Simulation summary

| Formula | System | Method | Remark | Result |
|---|---|---|---|---|
| amorphous SiO₂ with 4.1 OH/nm² | reaction O-H* + Ru(C6H6)(chd) → O-Ru(chd)(C6H6·H)* (Ru(C6H6)(chd) = (benzene)(1,3-cyclohexadiene)ruthenium), in-plane cell area 1.45 nm², pressure of the gas 10 Pa | transition-state theory on rev-vdW-DF2//r2SCAN+rVV10 | this method missed its lab check on sticking probabilities; a lower path may exist; one patch of a glass that a learned potential made; the product can fall back, so it assumes a further step that takes 1 s; the slab has a lower form; with estimated vibrations | log10 of the net rate per site in s⁻¹, ignoring competing reactions (150 °C) -14.7; log10 of the net rate per site in s⁻¹, ignoring competing reactions (250 °C) -14.8; log10 of the net rate per site in s⁻¹, ignoring competing reactions (350 °C) -14.9; log10 of the net rate per site in s⁻¹, ignoring competing reactions (450 °C) -14.9 |
| Si | indium–gallium complex (InSi–GaSi), charge 0, atom: Si with 3 Si at 2.32 to 2.36 Å and 1 In at 2.51 Å, 2.5 Å from the defect | PBEsol ΔSCF on r2SCAN geometries | such values missed their lab check; one k-point can split like atoms by about 0.3 eV; the frozen core may make Si's shifts 10 to 20% too large | core-level Si 2p binding-energy shift (relative to the perfect crystal) -0.37 eV |